Simulation summary

Formula & Case & Functional & Remark & Result \\
\hline
transformation of surface-bound Mo(NH2)F4 into surface-bound Mo(HF)(NH)F3 on the Mo/N-terminated (001) facet of β-phase Mo2N & - & harmonic transition-state theory on rev-vdW-DF2 & this method missed its lab check on barriers & log10 of the forward rate coefficient in s⁻¹ at 200 °C -0.9; log10 of the forward rate coefficient in s⁻¹ at 300 °C 1.6; log10 of the forward rate coefficient in s⁻¹ at 400 °C 3.3; lg(k_rev/s⁻¹) at 300 °C 9.5 \\
Mg-substituted wurtzite ZnO (50% cation-site substitution) & (0001) growth plane, +2% biaxial strain, disorder represented by a single quasi-random Zn24Mg24O48 supercell & r2SCAN+rVV10 & not checked against measurements & static dielectric constant perpendicular to c at fixed strain 6.89; static dielectric constant parallel to c at constant strain, ε_∥^S 8.63 \\
the gas-phase protolysis BBr3 + HI → BBr2I + HBr & - & r2SCAN-D4//ωB97X-D3(BJ) & the same calculation in ωB97M-V missed its lab check on activation energies & enthalpic barrier at 298 K from infinitely separated reactants along the singlet reaction path 72.9 kJ mol⁻¹ \\
monoclinic Ga2O3 & Mn substitutional on Ga, at the 4i position with 6 O nearest neighbours at 2.00 Å on average & r2SCAN & - & net atomic charge of Mn from Bader analysis, defect charge state +1 2.03 e; net atomic charge of Mn from Bader analysis, defect charge state 0 1.86 e; net atomic charge of Mn from Bader analysis, defect charge state -1 1.53 e \\
Si0.5Ge0.5(100)-(2×1), with one H on each dimer atom & reaction Si-H* + ZnEt2 → Si-ZnEt* + C2H6 (ligand exchange on a hydrogen-ended surface), 1.22 nm² cell & r2SCAN+rVV10 & not checked against measurements; one random arrangement of the alloy & adsorption energy of the reactant before it reacts (negative values mean binding) -0.55 eV; reaction energy from separated reactants to separated products -1.10 eV; energy change from separated reactants to products still adsorbed on the surface -1.36 eV; energy needed to release the adsorbed product into the gas phase 0.26 eV \\
amorphous In2O3 & O atom (bonded to 4 In at 2.15 to 2.42 Å), defect-free, quenched sample 4 & r2SCAN with semicore states & such values missed their lab check; a learned potential made the glass & ¹⁷O NMR quadrupolar coupling parameter C_Q -2.24 MHz \\
CCCCC* → CCCC* + C* on Rh(111) & - & harmonic transition-state theory on RPBE//rev-vdW-DF2 & - & log10 of the forward rate coefficient in s⁻¹ at 200 °C 0.7; log10 of the forward rate coefficient in s⁻¹ at 300 °C 2.8; log10 of the forward rate coefficient in s⁻¹ at 400 °C 4.3; log10 of the reverse rate constant in s⁻¹ at 300 °C, per site at unit coverages 1.3 \\
manganese–iridium neutral-atom pair in isolation & lowest-energy state found, with respect to the isolated atoms & scalar-relativistic PBE0 & not checked against measurements; lacks spin-orbit coupling, which matters here & energy relative to the separated atoms at R = 1.6 Å 4.624 eV; energy relative to the separated atoms at R = 1.8 Å 0.096 eV; energy relative to the separated atoms at R = 2 Å -1.525 eV \\
a free-standing (201) film of 8 cation layers cut from antipolar orthorhombic (Pbca) ZrO2 & indexed on a 10.1 × 5.3 × 5.1 Å cell, bare & r2SCAN+rVV10 & not checked against measurements & effective coordination number (ECN) in cation layer 1 from the surface, top and bottom averaged 4.8; effective coordination number (ECN) in cation layer 2 from the surface, top and bottom averaged 6.5; effective coordination number (ECN) in cation layer 3 from the surface, top and bottom averaged 6.9; effective coordination number (ECN) in cation layer 4 from the surface, top and bottom averaged 6.8 \\
OH-terminated amorphous TiO2 (4.1 OH nm⁻²) & MoCl5 adsorbed on a full inhibitor layer of bis(dimethylamino)dimethylsilane (bound by SiMe2(NMe2)2 + H* → SiC4H12N* + C2H7N; 2.0 per nm²), less one molecule per cell,, 1.46 nm² slab cell, gas phase at 10 Pa & transition-state theory on optB88-vdW//r2SCAN+rVV10 & not checked against measurements; one patch of a glass that a learned potential made; with estimated vibrations & log10 of the equilibrium site occupancy (fraction of sites) by the intact molecule at 400 °C, neglecting reactions -2.1 \\
reaction AlH2(N(CH3)2)* → AlH(N(CH3)2)* + H* on Al-terminated θ-CuAl2(001) & - & rev-vdW-DF2 & this method missed its lab check & reaction barrier measured from the adsorbed reactant 0.75 eV; apparent activation energy relative to the gas-phase reactant -1.52 eV \\
surface decomposition of SiBr3I* to SiBr3* + I* on the Si termination of NbSi2(10-12) & - & optB88-vdW//rev-vdW-DF2 & not checked against measurements & reaction energy with each species adsorbed separately -1.49 eV \\
gaseous Sc(NH2)3 & name: triamidoscandium & r2SCAN-D4//ωB97X-D3(BJ) & not checked against measurements & vertical IE 8.13 eV; adiabatic IP 7.95 eV \\
(Zn, Si)-codoped w-Al0.67Sc0.33N with Zn on 2.08% and Si on 2.08% of cation sites & unstressed, disorder represented by a single Al30Sc16SiZnN48 quasirandom cell & HSE06 & not checked against measurements & lattice parameter a 3.261 Å; unit-cell dimension along the c axis 5.003 Å \\
4H-SiC & carbon–silicon divacancy, 4H polytype, charge -3, spin 1/2, on the hexagonal site of C and the quasi-cubic site of Si, about Cs symmetry, nucleus: Si with 3 C at 1.87 to 1.90 Å, with the most spin & HSE06 & the isotropic part lacks core polarization & weakest principal silicon-29 hyperfine coupling -373 MHz; median-magnitude eigenvalue of A(²⁹Si) -374 MHz; largest-magnitude principal component of A(²⁹Si) -522 MHz \\
Si-Br hydrolysis (aq., H3PO4-assisted, Si(SiH3)3-Br cluster for post-halogen-etch Si) & 3 extra explicit H2O, [etchant] = 1 M, associative pathway & ωB97M-V/C-PCM//B3LYP-D4 & this method missed its lab check & reactant-complex free energy at 25 °C, referenced to the free reactants 26.4 kJ mol⁻¹; free energy of the adduct intermediate relative to the isolated reactants at 25 °C 22.6 kJ mol⁻¹; Gibbs free energy of TS2 (Si–Br bond cleavage with 2 H transfers) relative to the separated reactants at 25 °C 34.8 kJ mol⁻¹; relative free energy of the product complex (PC) at 25 °C, with the sum of the isolated reactants set to zero 12.9 kJ mol⁻¹ \\